Computed values

- PdCuAgSb (F4̄3m): r2SCAN calculated density 9.871 g/cm^3, average nearest-neighbour interatomic distance 2.795 Å, a-axis length 6.454 Å, mean bond length between the Sb site and its 8 nearest neighbours 2.795 Å
- GaP (gallium phosphide) (P6̄m2): PBEsol calculated density 4.891 g/cm^3, average nearest-neighbour interatomic distance 2.578 Å, a-axis length 3.575 Å, unit-cell parameter c 3.090 Å, minimum Ga–neighbor distance d_min 2.578 Å [experiment: GaP (zincblende, F-43m): density = 4.13 g/cm³ (300 K)]
- Al₃In₂PSb₄ (R3m): PBE calculated density 4.505 g/cm^3, average nearest-neighbour interatomic distance 2.642 Å, a-axis length 4.414 Å, unit-cell parameter c 54.29 Å, average distance from the Al site to its first coordination shell 2.634 Å
- antifluorite rubidium selenide: PBEsol calculated density 3.316 g/cm^3, average nearest-neighbour interatomic distance 3.438 Å, a-axis length 7.940 Å, mean bond length between the Se site and its 8 nearest neighbours 3.438 Å [experiment: density = 3.22 g/cm³ (cubic, 298 K), a = 8.01 Å (cubic)]
- AlScY₂N₄ (Pmm2): PBE calculated density 4.366 g/cm^3, average nearest-neighbour interatomic distance 2.103 Å, a-axis length 3.678 Å, cell parameter along the b axis 4.754 Å, unit-cell parameter c 6.651 Å, mean bond length between the Sc site and its 3 nearest neighbours 2.099 Å
- Hg₅SeTe₄ (I4̄): PBEsol calculated density 7.915 g/cm^3, average nearest-neighbour interatomic distance 2.747 Å, a-axis length 10.18 Å, unit-cell parameter c 6.445 Å, mean bond length between the Hg site and its 4 nearest neighbours 2.790 Å
- B1 chromium monocarbide: PBE calculated density 6.141 g/cm^3, average nearest-neighbour interatomic distance 2.053 Å, a-axis length 4.106 Å, mean bond length between the Cr site and its 6 nearest neighbours 2.053 Å [experiment: a = 4.03 Å (NaCl type)]
- Pd (palladium) (R3̄m): PBEsol calculated density 12.13 g/cm^3, average nearest-neighbour interatomic distance 2.728 Å, a-axis length 2.728 Å, unit-cell parameter c 20.34 Å, mean bond length between the Pd site and its 12 nearest neighbours 2.742 Å [experiment: Pd (Fm-3m): density = 12 g/cm³ (near STP)]